DFT-PBEsol predicts that RuCuAl3 (I4mm) has a density of states within about 0.2 eV of the Fermi level of 0.283 states/eV per atom.
DFT-PBEsol predicts that CoFe (P-3m1) (remark: not the ground state) has a density of states within about 0.2 eV of the Fermi level of 1.364 states/eV per atom, a mean Fermi velocity of 2.726 10⁵ m/s, a spin polarisation near the Fermi level of 3.58 % and a largest spin moment on one atom of 1.230 μB. Measurements on CoFe (Pm-3m) find an ordered moment of 2.9 μB (for Fe).
rVV10 predicts that Ru2HfGe2 (I4/mmm) has a density of states within about 0.2 eV of the Fermi level of 0.374 states/eV per atom.
r2SCAN-L gives TiRhCu2 (I4/mmm) (under uniaxial strain of -3% in the [100] direction) a density of states within about 0.2 eV of the Fermi level of 0.422 states/eV per atom and a mean Fermi velocity of 3.713 10⁵ m/s.